Simulation summary

formula  symmetry  case  functional  remark  result
HfGe  -  (001) film, about 10 Å thick, with Pb for the outermost Ge  r2SCAN meta-GGA  -  theoretical band gap 0.0 eV
Hf$_3$Rh$_2$PdAl$_3$ intermetallic  P-62m, no. 189  (10-10) slab, 6.2 Å thick  r2SCAN meta-GGA  -  WF 4.0 eV
Pb$_2$SeTe  P4/nmm, no. 129  Te$_{\mathrm{Se}}^{×}$, 32-site supercell, all Δμ = 0 relative to the elemental phases  r2SCAN meta-GGA  -  defect formation energy 0.3 eV
In$_6$N$_4$PAs  P3m1, no. 156  P$_{\mathrm{In}}^{×}$ (site 2 of 6), 36-site supercell, all Δμ = 0 relative to the elemental phases  MS1  doubtful: it includes the strain energy of another functional's geometry  defect formation energy 0.9 eV
Sc$_5$CSe$_4$  I4/m, no. 87  -  GGA-PBEsol  -  mean density of states in a window of roughly ±0.4 eV centred on E$_F$ 0.462 states/eV per atom
TiRh$_6$Al$_5$ intermetallic  Cmmm, no. 65  (010) slab, 12.6 Å thick  mBEEF  -  WF 5.1 eV
VBi$_2$SbO$_8$  I-4, no. 82  -  optB88-vdW  doubtful: it includes the strain energy of another functional's geometry  energy relative to the composition-weighted average of BiVO$_4$ and BiSbO$_4$ in their I41/a forms 14.21 meV atom⁻¹
BaMgSi  Pnma  -  GGA-PBEsol  -  VRH shear modulus G 25.93 GPa; Hill-averaged Young's modulus 63.58 GPa; Hill-averaged Poisson ratio 0.226; isotropic aggregate V$_P$ 4.314 km s⁻¹; speed of sound (shear waves, polycrystal) 2.566 km s⁻¹; elastic Debye temperature θ$_D$ 283.1 K
HfInSe$_2$ (hafnium indium selenide)  R3m, no. 160  -  GGA-PBEsol  -  a 3.619 Å; lattice parameter c 25.36 Å; volumetric mass density 7.814 g/cc; mean nearest-neighbor separation 2.808 Å; shortest interatomic distance d$_{min}$ 2.656 Å
HfTi$_4$C$_5$ (hafnium titanium carbide)  I4/m, no. 87  (110) slab, 9.8 Å thick  r2SCAN-L  -  mean density of states in a window of roughly ±0.2 eV centred on E$_F$ 0.151 states/eV per atom
CaIrP (calcium iridium phosphide)  P2$_1$3, no. 198  -  GGA-PBEsol  -  lowest optical-branch frequency at the BZ center (negative for an imaginary mode) 65.42 cm⁻¹
chalcopyrite magnesium germanium phosphide  -  Ag$_{\mathrm{Ge}}$, Ag doping level: 12.5%  LAK  -  net μ$_{spin}$ per cell 3 Bohr magnetons; maximum spin magnetic moment on a single atom 0.345 Bohr magnetons
Hf2TiN  Immm  (010) surface, 10.2 Å film  TASK  -  mean density of states in a window of roughly ±0.2 eV centred on E$_F$ 0.529 states/eV per atom
MoPd6Zn  P4/mmm  Nb substituting for Mo, 1 in 4  GGA-PBEsol  -  substitution energy -1.7 eV
SrMn$_2$Sb$_2$ (strontium manganese antimonide)  P-3m1, no. 164  Si$_{\mathrm{Sb}}$, 1 out of 12  HSE06 hybrid DFT  doubtful: it includes the strain energy of another functional's geometry  substitution energy 1.8 eV
La$_5$Ni$_2$Sb (lanthanum nickel antimonide)  Fmmm, no. 69  Sn$_{\mathrm{Sb}}$, 1 out of 4  HSE06 hybrid DFT  -  mean density of states in a window of roughly ±0.4 eV centred on E$_F$ 0.869 states/eV per atom
dititanium carbide  Fd-3m, no. 227  -  r2SCAN+SOC  -  mean density of states in a window of roughly ±0.4 eV centred on E$_F$ 0.488 states/eV per atom
NiCu3  -  (001) film, about 13 Å thick ({10-10} on the underlying hexagonal axes), with Ag for the outermost Cu  HSE06 hybrid DFT  -  mean density of states in a window of roughly ±0.2 eV centred on E$_F$ 0.273 states/eV per atom
SnPb$_5$S$_2$Te$_4$  Pm, no. 6  Pb$_{\mathrm{Te}}^{×}$ (site 3 of 4), 24-site supercell, all Δμ = 0 relative to the elemental phases  optB88-vdW  doubtful: it includes the strain energy of another functional's geometry  defect formation energy 2.4 eV
La3CuAl3Si2  P31m  Sb substituting for Si, 1 in 6  HSE06 hybrid DFT  -  substitution energy -0.6 eV
EuLiPSe$_4$  Ama2, no. 40  As$_{\mathrm{P}}$, As doping level: 16.7%  GGA-PBEsol  -  mean density of states in a window of roughly ±0.4 eV centred on E$_F$ 1.299 states/eV per atom; spin polarization near the Fermi level 94.87 %; net μ$_{spin}$ per cell 41.2 Bohr magnetons; maximum spin magnetic moment on a single atom 6.759 Bohr magnetons
TiCu$_2$Al intermetallic  Fm-3m, no. 225  -  HISS  -  mean density of states in a window of roughly ±0.4 eV centred on E$_F$ 0.301 states/eV per atom
titanium dichloride  -  two-dimensional crystal  HISS  -  CBM depth below vacuum 3.1 eV
ruthenium monoboride  Immm, no. 71  -  HSE06 hybrid DFT  -  theoretical band gap 0.0 eV
Sc$_3$NiZn$_2$ intermetallic  Cmmm, no. 65  (010) slab, 13.7 Å thick  WC  -  theoretical band gap 0.0 eV
WPd$_3$ intermetallic  I4/mmm, no. 139  -  HSE06 hybrid DFT  -  mean density of states in a window of roughly ±0.4 eV centred on E$_F$ 0.477 states/eV per atom
RaCd$_2$P$_2$ (radium cadmium phosphide)  P-3m1, no. 164  (11-20) slab, 8.8 Å thick  BEEF-vdW  -  theoretical band gap 0.6 eV
ZrGa$_2$Al intermetallic  I-4m2, no. 119  (100) slab, 5.8 Å thick  r2SCAN+SOC  -  mean density of states in a window of roughly ±0.2 eV centred on E$_F$ 0.744 states/eV per atom
CsAuTe (cesium gold telluride)  Pmma, no. 51  (001) slab, 7.3 Å thick  HSE06+BSE  -  E$_B$ of the lowest-lying direct exciton 0.951 eV
PtIn2  Fm-3m  Ga substituting for In, 1 in 16  PET-OMAD-S (machine-learned potential)  -  substitution energy 0.0 eV
Nb$_3$CN$_2$  Immm, no. 71  -  PET-OMat-S (machine-learned potential)  without LO-TO splitting  highest Γ-point phonon frequency 704 cm⁻¹
Ta$_2$Sn intermetallic  I4/mmm, no. 139  Ti$_{\mathrm{Ta}}$, 1 out of 18  HSE06 hybrid DFT  doubtful: it includes the strain energy of another functional's geometry  substitution energy -0.5 eV